Simulation summary

When the (11-20) surface of ScInS2 [R-3m] (7.4 Å film) is calculated with r2SCAN, the calculated direct gap Eg,dir is 1.786 eV.
When a two-dimensional (2D) nanosheet of HBiSe2O6 [Cmc21] (thickness of 3 layers) is calculated with HSE06+D3(BJ), the calculated direct gap Eg,dir is 3.642 eV.
We ran HSE06 on the (001) surface of CaTiF6 [Fm-3m] (8.2 Å film) and found that its calculated direct gap Eg,dir is 7.114 eV.
When a two-dimensional (2D) nanosheet of SnGeSe4 [C2/c] (thickness of 2 layers) is calculated with HSE06+D3, the calculated direct gap Eg,dir is 1.080 eV.
When the (100) surface of Fr2TaOCl5 [I4mm] (7.1 Å film) is calculated with HSE06, the calculated direct gap Eg,dir is 4.307 eV.
We ran HISS on Pb3S2Te [C2/c] and found that its calculated direct gap Eg,dir is 1.159 eV.
We ran HSE12 on a (010) slab of MgSiPAs (thickness ≈ 8 Å, indexed as {110} in the underlying tetragonal cell, Bi substituted for the outermost As) and found that its calculated direct gap Eg,dir is 1.597 eV.
When a two-dimensional (2D) nanosheet of Sb6Se4Te5 [C2/m] (thickness of 2 layers) is calculated with HISS, the calculated direct gap Eg,dir is 0.552 eV.
We ran HSE12 on SrMg2F6 [P-31m] and found that its calculated direct gap Eg,dir is 10.09 eV.
We ran HSE12s on a two-dimensional (2D) nanosheet of W2Mo3S4Se6 [Cm] (1-layer-thick film) and found that its calculated direct gap Eg,dir is 1.888 eV.
When CsHO [Pnma] is calculated with TASK, the calculated direct gap Eg,dir is 6.268 eV.
We ran HSE06+D3(BJ) on ZrSnSe4 [Cmc21] and found that its calculated direct gap Eg,dir is 1.092 eV and its harmonic mean of the directional hole effective masses is 0.428 m₀.
We ran HSE06 on the (11-20) facet of CsPbBiCl6 [P312] (d_slab = 3.7 Å) and found that its calculated direct gap Eg,dir is 3.966 eV.
We ran HSE12 on the (0 1 0) facet of black orthorhombic CsPbI3 (d_slab = 9.5 Å) and found that its calculated direct gap Eg,dir is 3.838 eV.
We ran LDA on the (0 0 1) facet of wolframite-type GaTaO4 (d_slab = 7.4 Å) and found that its calculated direct gap Eg,dir is 2.840 eV.
We ran r2SCAN on the (1 0 0) facet of BeZnS2 [Pna21] (d_slab = 15.5 Å) and found that its calculated direct gap Eg,dir is 3.761 eV.
We ran HSE06+D3 on a two-dimensional (2D) nanosheet of Bi2Sb4S3Te6 [Cm] (1-layer-thick film) and found that its calculated direct gap Eg,dir is 1.234 eV.
When MgYCuP2 [P3m1] is calculated with HSE06, the calculated direct gap Eg,dir is 2.050 eV.
When a (11-20) slab of RaO (approximately 12 Å thick) is calculated with HSEsol+SOC, the calculated direct gap Eg,dir is 1.906 eV.
When the (1 0 0) facet of Pd2Te2SeS [P21] (d_slab = 6.1 Å) is calculated with HSE06, the calculated direct gap Eg,dir is 0.951 eV.
We ran HISS on the (11-20) facet of SrCaZn2Si2 [P-3m1] (d_slab = 10.5 Å) and found that its calculated direct gap Eg,dir is 0.516 eV.
We ran r2SCAN on the (1 0 0) facet of BaNiO2 [Cmcm] (d_slab = 5.6 Å) and found that its calculated direct gap Eg,dir is 0.824 eV.
When MgAl2GeN4 [I-42m] is calculated with r2SCAN+SOC, the calculated direct gap Eg,dir is 3.943 eV.
We ran HSE06 on the (1 0 0) facet of Ga5PSb4 [Imm2] (d_slab = 8.5 Å) and found that its calculated direct gap Eg,dir is 1.338 eV.
When the (11-20) facet of Ga4AlP3As2 [R3m] (d_slab = 5.9 Å) is calculated with HISS+SOC, the calculated direct gap Eg,dir is 1.387 eV.
We ran HSE06 on the (1 0 0) facet of Cs2PdH4 [P42/mnm] (d_slab = 6.1 Å) and found that its calculated direct gap Eg,dir is 4.019 eV.
When a two-dimensional (2D) nanosheet of Pd2SeS3 [Pc] (thickness of 3 layers) is calculated with rVV10 (remark: doubtful: the gap is so narrow that the bands may be crossed or inverted), the calculated direct gap Eg,dir is 0.640 eV.
We ran HISS+SOC on the (1 0 0) facet of InGa4AsSb4 [Imm2] (d_slab = 8.7 Å) and found that its calculated direct gap Eg,dir is 1.370 eV.
We ran HSE06 on the (0 1 0) facet of InTaO3 [C2/m] (d_slab = 8.3 Å) and found that its calculated direct gap Eg,dir is 2.514 eV.
We ran HISS on the (100) surface of AgCd2AlSe4 [I-42m] (6.0 Å film) and found that its calculated direct gap Eg,dir is 2.592 eV.
When YSeF [P63/mmc] is calculated with vdW-DF2, the calculated direct gap Eg,dir is 1.899 eV.
We ran HISS on the (10-11) facet of BaMg2P2O8 [P-3] (d_slab = 4.0 Å) and found that its calculated direct gap Eg,dir is 6.594 eV.